Relaxed structures from a DFT study of these cases:
- a 2-atom Re cluster on bare β-Mo2N(001)
- a single Re adatom on bare β-Mo2N(001)
- a 3-atom Re cluster on bare β-Mo2N(001)
- a 4-atom Re cluster on bare β-Mo2N(001)
- a 5-atom Re cluster on bare β-Mo2N(001)
- a 6-atom Re cluster on bare β-Mo2N(001)

They can include metastable forms and reference structures, such as a clean host or a free molecule. Learned potentials proposed many of the starting structures, and made any amorphous part.

A slab (Mo64N32Re2), relaxed in PBEsol with the first 48 atoms held:
98
Lattice="12.0144 0 0 0 12.0144 0 0 0 24.9" pbc="T T F"
Mo 3.004 0 2
Mo 9.011 0 2
Mo 0 3.004 2
Mo 6.007 3.004 2
Mo 3.004 6.007 2
Mo 9.011 6.007 2
Mo 0 9.011 2
Mo 6.007 9.011 2
N 4.505 1.502 2.11
N 10.513 1.502 2.11
N 1.502 4.505 2.11
N 7.509 4.505 2.11
N 4.505 7.509 2.11
N 10.513 7.509 2.11
N 1.502 10.513 2.11
N 7.509 10.513 2.11
Mo 0 0 2.221
Mo 6.007 0 2.221
Mo 3.004 3.004 2.221
Mo 9.011 3.004 2.221
Mo 0 6.007 2.221
Mo 6.007 6.007 2.221
Mo 3.004 9.011 2.221
Mo 9.011 9.011 2.221
Mo 1.502 1.502 3.975
Mo 7.509 1.502 3.975
Mo 4.505 4.505 3.975
Mo 10.513 4.505 3.975
Mo 1.502 7.509 3.975
Mo 7.509 7.509 3.975
Mo 4.505 10.513 3.975
Mo 10.513 10.513 3.975
N 3.004 0 4.085
N 9.011 0 4.085
N 0 3.004 4.085
N 6.007 3.004 4.085
N 3.004 6.007 4.085
N 9.011 6.007 4.085
N 0 9.011 4.085
N 6.007 9.011 4.085
Mo 4.505 1.502 4.196
Mo 10.513 1.502 4.196
Mo 1.502 4.505 4.196
Mo 7.509 4.505 4.196
Mo 4.505 7.509 4.196
Mo 10.513 7.509 4.196
Mo 1.502 10.513 4.196
Mo 7.509 10.513 4.196
N 7.507 1.501 6.049
N 4.504 4.503 6.049
N 10.494 4.498 6.047
N 7.502 7.49 6.047
Mo 11.915 0.123 6.128
N 1.484 1.521 6.072
Mo 2.997 3.013 6.148
Mo 8.973 3.016 6.121
Mo 6.02 5.97 6.121
Mo 12.012 5.993 6.135
N 1.53 7.508 6.069
Mo 3.127 8.911 6.128
Mo 8.997 9.008 6.135
N 4.525 10.495 6.072
N 10.512 10.541 6.069
Mo 6.016 12.008 6.148
Mo 3.072 0.069 6.236
Mo 11.963 8.96 6.229
Mo 6.003 3 6.272
Mo 11.999 3.021 6.264
Mo 2.986 6.008 6.281
Mo 8.985 5.981 6.263
Mo 6.024 8.996 6.263
Mo 9.012 11.997 6.281
Mo 1.516 10.527 7.73
Mo 4.507 1.503 7.94
Mo 1.513 4.513 7.927
Mo 10.498 7.494 7.919
Mo 7.517 10.524 7.927
Mo 7.529 1.506 8.02
Mo 4.51 4.525 8.02
Mo 7.512 4.509 7.953
Mo 10.478 4.519 8.017
Mo 7.522 7.475 8.017
Mo 1.495 1.542 8.099
Mo 10.586 1.556 8.067
Mo 1.388 7.453 8.08
Mo 4.559 7.583 8.067
Mo 10.456 10.399 8.08
Mo 4.545 10.506 8.099
N 6.016 0.016 8.303
N 3.019 3.013 8.303
N 8.997 3.007 8.3
N 6.011 5.994 8.3
N 11.968 5.952 8.318
N 8.955 8.964 8.318
N 12.002 1.272 9.394
N 4.276 8.998 9.394
Re 2.378 9.227 9.491
Re 0.216 11.389 9.491

A slab (Mo64N32Re2, net moment 1.7 μB), relaxed in r2SCAN+rVV10 with the first 48 atoms held:
98
Lattice="12.0144 0 0 0 12.0144 0 0 0 24.9" pbc="T T F"
Mo 3.004 0 2
Mo 9.011 0 2
Mo 0 3.004 2
Mo 6.007 3.004 2
Mo 3.004 6.007 2
Mo 9.011 6.007 2
Mo 0 9.011 2
Mo 6.007 9.011 2
N 4.505 1.502 2.11
N 10.513 1.502 2.11
N 1.502 4.505 2.11
N 7.509 4.505 2.11
N 4.505 7.509 2.11
N 10.513 7.509 2.11
N 1.502 10.513 2.11
N 7.509 10.513 2.11
Mo 0 0 2.221
Mo 6.007 0 2.221
Mo 3.004 3.004 2.221
Mo 9.011 3.004 2.221
Mo 0 6.007 2.221
Mo 6.007 6.007 2.221
Mo 3.004 9.011 2.221
Mo 9.011 9.011 2.221
Mo 1.502 1.502 3.975
Mo 7.509 1.502 3.975
Mo 4.505 4.505 3.975
Mo 10.513 4.505 3.975
Mo 1.502 7.509 3.975
Mo 7.509 7.509 3.975
Mo 4.505 10.513 3.975
Mo 10.513 10.513 3.975
N 3.004 0 4.085
N 9.011 0 4.085
N 0 3.004 4.085
N 6.007 3.004 4.085
N 3.004 6.007 4.085
N 9.011 6.007 4.085
N 0 9.011 4.085
N 6.007 9.011 4.085
Mo 4.505 1.502 4.196
Mo 10.513 1.502 4.196
Mo 1.502 4.505 4.196
Mo 7.509 4.505 4.196
Mo 4.505 7.509 4.196
Mo 10.513 7.509 4.196
Mo 1.502 10.513 4.196
Mo 7.509 10.513 4.196
N 10.521 10.508 6.048
Mo 6.011 0.013 6.098
N 1.51 1.501 6.058
N 7.513 1.528 6.11
N 4.488 4.521 6.069
N 10.494 4.489 6.102
N 1.498 7.488 6.073
N 7.507 7.52 6.063
N 4.503 10.509 6.056
Mo 0.054 11.944 6.091
Mo 2.993 3.014 6.176
Mo 9.003 3.008 6.246
Mo 11.996 5.981 6.191
Mo 5.955 6.059 6.158
Mo 3.007 9.008 6.166
Mo 9.036 9.025 6.172
Mo 3.017 0 6.286
Mo 9.015 0.006 6.291
Mo 0.029 3.031 6.293
Mo 5.974 3.016 6.293
Mo 2.984 6.004 6.303
Mo 9.018 6.038 6.291
Mo 0.012 8.967 6.287
Mo 5.965 8.983 6.264
Mo 1.562 1.527 8.043
Mo 4.542 1.52 7.956
Mo 1.474 4.495 7.97
Mo 7.378 4.645 7.963
Mo 4.487 7.539 7.957
Mo 7.497 7.525 8.047
Mo 10.499 7.5 7.981
Mo 1.539 10.491 7.952
Mo 4.484 10.494 8.042
Mo 10.683 1.364 8.08
Mo 4.503 4.49 8.05
Mo 10.582 4.545 8.107
Mo 1.494 7.525 8.056
Mo 10.509 10.546 8.1
Mo 7.49 10.55 8.051
Mo 7.536 1.405 8.174
N 5.924 0.008 8.258
N 9.023 8.955 8.319
N 0.156 11.946 8.285
N 3.011 3.026 8.365
N 8.789 3.381 8.388
N 0.043 6.041 8.399
N 5.909 6.105 8.393
N 3.004 9.002 8.376
Re 8.944 11.761 9.703
Re 9.351 2.161 9.823

A slab (Mo64N32Re2, net moment 0.7 μB), relaxed in RPBE with the first 48 atoms held:
98
Lattice="12.0144 0 0 0 12.0144 0 0 0 24.9" pbc="T T F"
Mo 3.004 0 2
Mo 9.011 0 2
Mo 0 3.004 2
Mo 6.007 3.004 2
Mo 3.004 6.007 2
Mo 9.011 6.007 2
Mo 0 9.011 2
Mo 6.007 9.011 2
N 4.505 1.502 2.11
N 10.513 1.502 2.11
N 1.502 4.505 2.11
N 7.509 4.505 2.11
N 4.505 7.509 2.11
N 10.513 7.509 2.11
N 1.502 10.513 2.11
N 7.509 10.513 2.11
Mo 0 0 2.221
Mo 6.007 0 2.221
Mo 3.004 3.004 2.221
Mo 9.011 3.004 2.221
Mo 0 6.007 2.221
Mo 6.007 6.007 2.221
Mo 3.004 9.011 2.221
Mo 9.011 9.011 2.221
Mo 1.502 1.502 3.975
Mo 7.509 1.502 3.975
Mo 4.505 4.505 3.975
Mo 10.513 4.505 3.975
Mo 1.502 7.509 3.975
Mo 7.509 7.509 3.975
Mo 4.505 10.513 3.975
Mo 10.513 10.513 3.975
N 3.004 0 4.085
N 9.011 0 4.085
N 0 3.004 4.085
N 6.007 3.004 4.085
N 3.004 6.007 4.085
N 9.011 6.007 4.085
N 0 9.011 4.085
N 6.007 9.011 4.085
Mo 4.505 1.502 4.196
Mo 10.513 1.502 4.196
Mo 1.502 4.505 4.196
Mo 7.509 4.505 4.196
Mo 4.505 7.509 4.196
Mo 10.513 7.509 4.196
Mo 1.502 10.513 4.196
Mo 7.509 10.513 4.196
N 1.504 1.51 6.103
N 7.521 1.53 6.137
N 4.505 4.514 6.109
N 1.506 7.49 6.116
N 7.51 7.519 6.103
N 4.498 10.505 6.113
N 10.519 10.509 6.097
Mo 3.004 3.009 6.228
N 10.491 4.508 6.167
Mo 5.987 6.029 6.2
Mo 12.009 5.991 6.246
Mo 3.011 8.983 6.223
Mo 9.039 9.031 6.247
Mo 0.055 11.934 6.174
Mo 5.99 12 6.18
Mo 9.008 0.017 6.308
Mo 6.007 3.016 6.33
Mo 0.027 3.06 6.346
Mo 0.003 8.974 6.342
Mo 5.958 8.969 6.311
Mo 3.003 12.006 6.325
Mo 8.989 3.027 6.386
Mo 3.001 5.998 6.355
Mo 9.012 6.042 6.361
Mo 4.479 1.505 8.04
Mo 1.535 10.484 8.047
Mo 10.651 1.437 8.058
Mo 1.52 1.504 8.107
Mo 1.51 4.49 8.06
Mo 4.536 4.475 8.114
Mo 1.492 7.518 8.122
Mo 4.521 7.512 8.055
Mo 7.469 7.578 8.111
Mo 10.529 7.563 8.073
Mo 4.448 10.45 8.123
Mo 7.302 1.371 8.168
Mo 7.594 4.636 8.211
Mo 10.528 4.604 8.239
Mo 7.547 10.626 8.206
Mo 10.477 10.652 8.207
N 5.983 6.031 8.447
N 9.028 8.97 8.434
N 5.814 11.939 8.438
N 0.151 11.95 8.424
N 3.005 3.018 8.466
N 0.043 6.028 8.48
N 2.996 8.955 8.486
Re 9.067 2.46 9.509
N 8.981 4.428 9.586
Re 8.955 11.888 9.88

A slab (Mo64N32Re3), relaxed in PBEsol with the first 48 atoms held:
99
Lattice="12.0144 0 0 0 12.0144 0 0 0 24.9" pbc="T T F"
Mo 3.004 0 2
Mo 9.011 0 2
Mo 0 3.004 2
Mo 6.007 3.004 2
Mo 3.004 6.007 2
Mo 9.011 6.007 2
Mo 0 9.011 2
Mo 6.007 9.011 2
N 4.505 1.502 2.11
N 10.513 1.502 2.11
N 1.502 4.505 2.11
N 7.509 4.505 2.11
N 4.505 7.509 2.11
N 10.513 7.509 2.11
N 1.502 10.513 2.11
N 7.509 10.513 2.11
Mo 0 0 2.221
Mo 6.007 0 2.221
Mo 3.004 3.004 2.221
Mo 9.011 3.004 2.221
Mo 0 6.007 2.221
Mo 6.007 6.007 2.221
Mo 3.004 9.011 2.221
Mo 9.011 9.011 2.221
Mo 1.502 1.502 3.975
Mo 7.509 1.502 3.975
Mo 4.505 4.505 3.975
Mo 10.513 4.505 3.975
Mo 1.502 7.509 3.975
Mo 7.509 7.509 3.975
Mo 4.505 10.513 3.975
Mo 10.513 10.513 3.975
N 3.004 0 4.085
N 9.011 0 4.085
N 0 3.004 4.085
N 6.007 3.004 4.085
N 3.004 6.007 4.085
N 9.011 6.007 4.085
N 0 9.011 4.085
N 6.007 9.011 4.085
Mo 4.505 1.502 4.196
Mo 10.513 1.502 4.196
Mo 1.502 4.505 4.196
Mo 7.509 4.505 4.196
Mo 4.505 7.509 4.196
Mo 10.513 7.509 4.196
Mo 1.502 10.513 4.196
Mo 7.509 10.513 4.196
N 1.497 1.503 6.045
N 7.509 1.504 6.049
N 4.513 4.492 6.047
N 7.509 7.504 6.046
N 4.52 10.528 6.049
N 10.499 10.521 6.046
Mo 6.01 0.004 6.139
Mo 3.045 2.973 6.121
N 10.506 4.498 6.056
Mo 12.013 6.005 6.136
N 1.512 7.522 6.071
Mo 3.035 9.043 6.092
Mo 8.979 9.053 6.122
Mo 3.026 0.033 6.244
Mo 11.982 0.001 6.152
Mo 11.949 2.944 6.24
Mo 9.007 2.999 6.16
Mo 8.954 5.944 6.241
Mo 3.034 5.997 6.238
Mo 6.008 5.976 6.152
Mo 6.039 9.033 6.244
Mo 8.993 0.011 6.257
Mo 6.015 2.987 6.258
Mo 12.003 9.037 6.252
Mo 4.502 1.478 7.95
Mo 7.482 10.509 7.949
Mo 1.494 1.491 8.018
Mo 7.491 1.484 8.021
Mo 10.506 1.502 7.96
Mo 7.509 4.499 7.96
Mo 4.534 7.471 8.036
Mo 7.496 7.502 8.018
Mo 1.469 10.541 8.036
Mo 4.565 10.571 8.021
Mo 10.4 4.394 8.051
Mo 1.56 4.473 8.058
Mo 4.44 4.523 8.064
N 11.856 5.854 8.14
Mo 10.464 7.557 8.053
Mo 1.744 7.731 8.09
Mo 10.526 10.449 8.064
N 3.155 9.158 8.241
N 6.03 0.024 8.333
N 11.975 0.05 8.279
N 3.041 2.907 8.261
N 6.056 5.967 8.281
N 8.91 9.05 8.263
N 8.938 2.931 8.357
Re 2.766 6.019 9.542
Re 0.017 8.788 9.51
Re 0.37 6.395 9.917

A slab (Mo64N32Re3), relaxed in PBEsol with the first 48 atoms held:
99
Lattice="12.0144 0 0 0 12.0144 0 0 0 24.9" pbc="T T F"
Mo 3.004 0 2
Mo 9.011 0 2
Mo 0 3.004 2
Mo 6.007 3.004 2
Mo 3.004 6.007 2
Mo 9.011 6.007 2
Mo 0 9.011 2
Mo 6.007 9.011 2
N 4.505 1.502 2.11
N 10.513 1.502 2.11
N 1.502 4.505 2.11
N 7.509 4.505 2.11
N 4.505 7.509 2.11
N 10.513 7.509 2.11
N 1.502 10.513 2.11
N 7.509 10.513 2.11
Mo 0 0 2.221
Mo 6.007 0 2.221
Mo 3.004 3.004 2.221
Mo 9.011 3.004 2.221
Mo 0 6.007 2.221
Mo 6.007 6.007 2.221
Mo 3.004 9.011 2.221
Mo 9.011 9.011 2.221
Mo 1.502 1.502 3.975
Mo 7.509 1.502 3.975
Mo 4.505 4.505 3.975
Mo 10.513 4.505 3.975
Mo 1.502 7.509 3.975
Mo 7.509 7.509 3.975
Mo 4.505 10.513 3.975
Mo 10.513 10.513 3.975
N 3.004 0 4.085
N 9.011 0 4.085
N 0 3.004 4.085
N 6.007 3.004 4.085
N 3.004 6.007 4.085
N 9.011 6.007 4.085
N 0 9.011 4.085
N 6.007 9.011 4.085
Mo 4.505 1.502 4.196
Mo 10.513 1.502 4.196
Mo 1.502 4.505 4.196
Mo 7.509 4.505 4.196
Mo 4.505 7.509 4.196
Mo 10.513 7.509 4.196
Mo 1.502 10.513 4.196
Mo 7.509 10.513 4.196
N 7.515 1.49 6.045
N 10.512 4.499 6.044
N 1.49 7.515 6.045
N 7.525 7.525 6.05
N 4.499 10.512 6.044
N 10.514 10.514 6.045
N 1.492 1.492 6.053
Mo 3.004 3.004 6.12
N 4.518 4.518 6.076
Mo 6.042 6.042 6.095
Mo 11.988 6.047 6.12
Mo 9.016 9.015 6.131
Mo 6.047 11.988 6.12
Mo 11.955 2.94 6.24
Mo 9.009 2.972 6.152
Mo 9.044 6.027 6.247
Mo 2.972 9.009 6.152
Mo 6.027 9.044 6.247
Mo 2.94 11.956 6.24
Mo 12.011 12.011 6.157
Mo 6.028 2.986 6.256
Mo 2.986 6.027 6.258
Mo 11.995 9.018 6.258
Mo 9.019 11.995 6.258
Mo 10.487 7.504 7.944
Mo 7.503 10.487 7.944
Mo 1.394 1.393 8.047
Mo 4.534 1.447 8.043
Mo 10.513 1.495 7.953
Mo 1.445 4.532 8.043
Mo 7.555 4.473 8.035
Mo 10.503 4.503 8.014
Mo 4.474 7.555 8.034
Mo 7.573 7.573 8.018
Mo 1.495 10.513 7.953
Mo 4.503 10.503 8.014
Mo 10.5 10.5 8.014
Mo 7.448 1.515 8.061
N 2.851 2.852 8.118
Mo 4.763 4.76 8.09
Mo 1.514 7.448 8.061
N 6.17 6.17 8.249
N 9.064 2.962 8.279
N 11.914 6.048 8.263
N 9.04 9.04 8.328
N 2.963 9.064 8.279
N 6.048 11.915 8.263
N 11.947 11.946 8.357
Re 5.781 3.02 9.49
Re 3.02 5.781 9.486
Re 3.383 3.384 9.895

A slab (Mo64N32Re3, net moment 0.7 μB), relaxed in PBEsol with the first 48 atoms held:
99
Lattice="12.0144 0 0 0 12.0144 0 0 0 24.9" pbc="T T F"
Mo 3.004 0 2
Mo 9.011 0 2
Mo 0 3.004 2
Mo 6.007 3.004 2
Mo 3.004 6.007 2
Mo 9.011 6.007 2
Mo 0 9.011 2
Mo 6.007 9.011 2
N 4.505 1.502 2.11
N 10.513 1.502 2.11
N 1.502 4.505 2.11
N 7.509 4.505 2.11
N 4.505 7.509 2.11
N 10.513 7.509 2.11
N 1.502 10.513 2.11
N 7.509 10.513 2.11
Mo 0 0 2.221
Mo 6.007 0 2.221
Mo 3.004 3.004 2.221
Mo 9.011 3.004 2.221
Mo 0 6.007 2.221
Mo 6.007 6.007 2.221
Mo 3.004 9.011 2.221
Mo 9.011 9.011 2.221
Mo 1.502 1.502 3.975
Mo 7.509 1.502 3.975
Mo 4.505 4.505 3.975
Mo 10.513 4.505 3.975
Mo 1.502 7.509 3.975
Mo 7.509 7.509 3.975
Mo 4.505 10.513 3.975
Mo 10.513 10.513 3.975
N 3.004 0 4.085
N 9.011 0 4.085
N 0 3.004 4.085
N 6.007 3.004 4.085
N 3.004 6.007 4.085
N 9.011 6.007 4.085
N 0 9.011 4.085
N 6.007 9.011 4.085
Mo 4.505 1.502 4.196
Mo 10.513 1.502 4.196
Mo 1.502 4.505 4.196
Mo 7.509 4.505 4.196
Mo 4.505 7.509 4.196
Mo 10.513 7.509 4.196
Mo 1.502 10.513 4.196
Mo 7.509 10.513 4.196
N 1.521 1.484 6.048
Mo 5.907 6.107 5.973
N 1.495 7.515 6.046
N 4.5 10.52 6.046
N 10.53 10.494 6.048
N 7.503 1.496 6.074
N 4.483 4.505 6.055
N 10.519 4.511 6.074
N 7.509 7.531 6.055
Mo 2.984 9.03 6.145
Mo 0.062 11.953 6.13
Mo 6.021 0.006 6.165
Mo 5.895 2.891 6.23
Mo 3.019 2.998 6.175
Mo 9.057 2.957 6.158
Mo 12.008 5.994 6.165
Mo 9.123 6.12 6.23
Mo 9.017 8.996 6.175
Mo 0.039 2.996 6.253
Mo 2.958 5.985 6.26
Mo 0.013 8.997 6.269
Mo 6.029 9.057 6.259
Mo 3.018 12.002 6.269
Mo 9.018 11.976 6.253
Mo 7.378 4.636 7.727
Mo 10.636 1.379 7.916
Mo 4.47 7.545 7.892
Mo 1.526 10.489 7.947
Mo 1.506 1.494 8.018
Mo 1.49 4.496 7.971
N 5.882 6.132 8.05
Mo 1.536 7.492 8.02
Mo 4.523 10.479 8.02
Mo 7.519 10.525 7.971
Mo 10.521 10.508 8.018
Mo 4.632 1.574 8.075
Mo 7.551 1.574 8.102
Mo 4.473 4.427 8.074
Mo 10.441 4.463 8.102
Mo 10.441 7.383 8.075
Mo 7.588 7.542 8.074
N 9.287 2.728 8.272
N 2.963 2.975 8.315
N 0.042 5.987 8.282
N 2.988 9.027 8.332
N 9.039 9.052 8.315
N 0.095 11.919 8.343
N 6.028 11.973 8.282
Re 6.503 3.399 9.584
Re 8.616 5.512 9.584
Re 7.687 4.328 11.337

A slab (Mo64N32Re3, net moment 0.9 μB), relaxed in PBEsol with the first 48 atoms held:
99
Lattice="12.0144 0 0 0 12.0144 0 0 0 24.9" pbc="T T F"
Mo 3.004 0 2
Mo 9.011 0 2
Mo 0 3.004 2
Mo 6.007 3.004 2
Mo 3.004 6.007 2
Mo 9.011 6.007 2
Mo 0 9.011 2
Mo 6.007 9.011 2
N 4.505 1.502 2.11
N 10.513 1.502 2.11
N 1.502 4.505 2.11
N 7.509 4.505 2.11
N 4.505 7.509 2.11
N 10.513 7.509 2.11
N 1.502 10.513 2.11
N 7.509 10.513 2.11
Mo 0 0 2.221
Mo 6.007 0 2.221
Mo 3.004 3.004 2.221
Mo 9.011 3.004 2.221
Mo 0 6.007 2.221
Mo 6.007 6.007 2.221
Mo 3.004 9.011 2.221
Mo 9.011 9.011 2.221
Mo 1.502 1.502 3.975
Mo 7.509 1.502 3.975
Mo 4.505 4.505 3.975
Mo 10.513 4.505 3.975
Mo 1.502 7.509 3.975
Mo 7.509 7.509 3.975
Mo 4.505 10.513 3.975
Mo 10.513 10.513 3.975
N 3.004 0 4.085
N 9.011 0 4.085
N 0 3.004 4.085
N 6.007 3.004 4.085
N 3.004 6.007 4.085
N 9.011 6.007 4.085
N 0 9.011 4.085
N 6.007 9.011 4.085
Mo 4.505 1.502 4.196
Mo 10.513 1.502 4.196
Mo 1.502 4.505 4.196
Mo 7.509 4.505 4.196
Mo 4.505 7.509 4.196
Mo 10.513 7.509 4.196
Mo 1.502 10.513 4.196
Mo 7.509 10.513 4.196
N 1.504 1.493 6.049
N 1.503 7.523 6.046
N 4.497 10.514 6.049
N 10.526 10.514 6.046
N 7.531 1.481 6.078
N 4.485 4.528 6.078
N 10.524 4.478 6.067
Mo 0.016 6.005 6.12
N 7.481 7.52 6.067
Mo 2.988 9.039 6.121
Mo 9.008 9.027 6.12
Mo 0.028 11.999 6.121
Mo 5.886 2.882 6.209
Mo 9.142 2.894 6.186
Mo 2.989 3.011 6.15
Mo 5.898 6.139 6.186
Mo 9.054 6.05 6.204
Mo 6.015 11.999 6.15
Mo 0.027 3.03 6.269
Mo 2.979 6.008 6.265
Mo 6.033 9.038 6.269
Mo 0.047 9.058 6.255
Mo 2.992 12.003 6.276
Mo 9.011 11.99 6.265
Mo 7.409 4.405 7.571
Mo 4.489 1.486 7.949
Mo 1.485 4.493 7.94
Mo 7.496 10.496 7.94
Mo 1.459 1.515 8.017
Mo 10.508 7.504 7.998
Mo 1.509 7.58 8.015
Mo 1.5 10.511 7.955
Mo 4.519 10.47 8.017
Mo 10.584 10.52 8.015
Mo 10.396 1.445 8.109
Mo 7.489 1.457 8.093
Mo 4.461 4.486 8.093
Mo 10.573 4.699 8.085
Mo 4.449 7.392 8.109
Mo 7.702 7.569 8.084
N 0.029 0.009 8.312
N 2.98 2.975 8.313
N 0.117 6.077 8.293
N 3.013 9.039 8.312
N 9.081 9.127 8.292
N 5.978 11.991 8.313
N 9.038 1.76 9.426
Re 8.763 3.697 9.439
Re 6.701 5.759 9.439
N 4.763 6.035 9.426
Re 9.056 6.053 10.03

A slab (Mo64N32Re3, net moment 0.9 μB), relaxed in r2SCAN+rVV10 with the first 48 atoms held:
99
Lattice="12.0144 0 0 0 12.0144 0 0 0 24.9" pbc="T T F"
Mo 3.004 0 2
Mo 9.011 0 2
Mo 0 3.004 2
Mo 6.007 3.004 2
Mo 3.004 6.007 2
Mo 9.011 6.007 2
Mo 0 9.011 2
Mo 6.007 9.011 2
N 4.505 1.502 2.11
N 10.513 1.502 2.11
N 1.502 4.505 2.11
N 7.509 4.505 2.11
N 4.505 7.509 2.11
N 10.513 7.509 2.11
N 1.502 10.513 2.11
N 7.509 10.513 2.11
Mo 0 0 2.221
Mo 6.007 0 2.221
Mo 3.004 3.004 2.221
Mo 9.011 3.004 2.221
Mo 0 6.007 2.221
Mo 6.007 6.007 2.221
Mo 3.004 9.011 2.221
Mo 9.011 9.011 2.221
Mo 1.502 1.502 3.975
Mo 7.509 1.502 3.975
Mo 4.505 4.505 3.975
Mo 10.513 4.505 3.975
Mo 1.502 7.509 3.975
Mo 7.509 7.509 3.975
Mo 4.505 10.513 3.975
Mo 10.513 10.513 3.975
N 3.004 0 4.085
N 9.011 0 4.085
N 0 3.004 4.085
N 6.007 3.004 4.085
N 3.004 6.007 4.085
N 9.011 6.007 4.085
N 0 9.011 4.085
N 6.007 9.011 4.085
Mo 4.505 1.502 4.196
Mo 10.513 1.502 4.196
Mo 1.502 4.505 4.196
Mo 7.509 4.505 4.196
Mo 4.505 7.509 4.196
Mo 10.513 7.509 4.196
Mo 1.502 10.513 4.196
Mo 7.509 10.513 4.196
Mo 3.001 3 6.017
N 1.487 1.487 6.072
N 7.516 1.493 6.06
N 4.499 4.499 6.118
N 10.511 4.499 6.054
Mo 6.033 6.033 6.124
Mo 11.982 6.058 6.116
N 1.492 7.516 6.06
N 7.516 7.516 6.068
Mo 9.015 9.015 6.142
N 4.499 10.511 6.054
N 10.514 10.514 6.059
Mo 6.058 11.982 6.116
Mo 0.001 0.001 6.185
Mo 9.01 2.965 6.17
Mo 2.964 9.01 6.17
Mo 11.936 2.92 6.264
Mo 6.027 2.991 6.299
Mo 2.991 6.027 6.301
Mo 9.057 6.042 6.272
Mo 11.987 9.015 6.291
Mo 6.042 9.057 6.272
Mo 2.92 11.936 6.264
Mo 9.015 11.987 6.291
Mo 10.512 1.499 7.98
N 2.837 2.837 8.021
Mo 10.51 4.496 8.037
Mo 10.489 7.496 7.962
Mo 7.589 7.589 8.047
Mo 1.499 10.512 7.98
Mo 4.496 10.51 8.037
Mo 7.496 10.489 7.962
Mo 10.497 10.497 8.043
Mo 1.373 1.373 8.092
Mo 4.513 1.456 8.058
Mo 7.429 1.524 8.092
Mo 1.455 4.511 8.057
Mo 7.573 4.473 8.073
Mo 4.808 4.806 8.129
Mo 1.524 7.429 8.092
Mo 4.474 7.573 8.073
N 9.066 2.954 8.323
N 11.916 6.044 8.278
N 6.204 6.204 8.31
N 2.954 9.066 8.323
N 6.044 11.916 8.278
N 9.049 9.049 8.376
N 11.928 11.928 8.425
Re 5.754 3.016 9.52
Re 3.016 5.755 9.517
Re 3.315 3.317 9.852

A slab (Mo64N32Re3), relaxed in RPBE with the first 48 atoms held:
99
Lattice="12.0144 0 0 0 12.0144 0 0 0 24.9" pbc="T T F"
Mo 3.004 0 2
Mo 9.011 0 2
Mo 0 3.004 2
Mo 6.007 3.004 2
Mo 3.004 6.007 2
Mo 9.011 6.007 2
Mo 0 9.011 2
Mo 6.007 9.011 2
N 4.505 1.502 2.11
N 10.513 1.502 2.11
N 1.502 4.505 2.11
N 7.509 4.505 2.11
N 4.505 7.509 2.11
N 10.513 7.509 2.11
N 1.502 10.513 2.11
N 7.509 10.513 2.11
Mo 0 0 2.221
Mo 6.007 0 2.221
Mo 3.004 3.004 2.221
Mo 9.011 3.004 2.221
Mo 0 6.007 2.221
Mo 6.007 6.007 2.221
Mo 3.004 9.011 2.221
Mo 9.011 9.011 2.221
Mo 1.502 1.502 3.975
Mo 7.509 1.502 3.975
Mo 4.505 4.505 3.975
Mo 10.513 4.505 3.975
Mo 1.502 7.509 3.975
Mo 7.509 7.509 3.975
Mo 4.505 10.513 3.975
Mo 10.513 10.513 3.975
N 3.004 0 4.085
N 9.011 0 4.085
N 0 3.004 4.085
N 6.007 3.004 4.085
N 3.004 6.007 4.085
N 9.011 6.007 4.085
N 0 9.011 4.085
N 6.007 9.011 4.085
Mo 4.505 1.502 4.196
Mo 10.513 1.502 4.196
Mo 1.502 4.505 4.196
Mo 7.509 4.505 4.196
Mo 4.505 7.509 4.196
Mo 10.513 7.509 4.196
Mo 1.502 10.513 4.196
Mo 7.509 10.513 4.196
N 1.508 1.508 6.122
N 7.515 1.49 6.115
N 4.513 4.513 6.138
N 10.511 4.499 6.109
N 1.49 7.515 6.115
N 7.521 7.521 6.111
N 4.499 10.512 6.109
N 10.517 10.517 6.112
Mo 0.001 0.001 6.231
Mo 9.002 2.978 6.244
Mo 6.027 6.027 6.177
Mo 12 6.038 6.205
Mo 2.978 9.002 6.243
Mo 9.013 9.013 6.22
Mo 6.039 12 6.205
Mo 2.999 2.999 6.279
Mo 6.031 2.996 6.301
Mo 11.963 2.951 6.322
Mo 2.996 6.031 6.3
Mo 9.043 6.03 6.326
Mo 6.03 9.043 6.326
Mo 11.997 9.018 6.343
Mo 2.951 11.963 6.322
Mo 9.018 11.997 6.343
Mo 10.52 1.497 8.064
Mo 10.498 4.488 8.117
Mo 10.486 7.504 8.06
Mo 7.554 7.553 8.117
Mo 1.497 10.52 8.064
Mo 4.488 10.498 8.117
Mo 7.504 10.486 8.06
Mo 10.49 10.49 8.121
Mo 1.386 1.386 8.16
Mo 4.63 1.518 8.231
Mo 7.448 1.538 8.168
Mo 7.496 4.449 8.152
Mo 1.518 4.63 8.231
Mo 4.686 4.686 8.219
Mo 1.538 7.447 8.168
Mo 4.449 7.496 8.152
N 2.852 2.852 8.315
N 9.064 2.963 8.44
N 11.913 6.044 8.406
N 6.128 6.128 8.37
N 2.963 9.064 8.439
N 6.044 11.913 8.406
N 9.024 9.024 8.486
N 11.937 11.937 8.508
Re 5.765 3.033 9.825
Re 3.033 5.765 9.825
Re 3.362 3.362 10.136
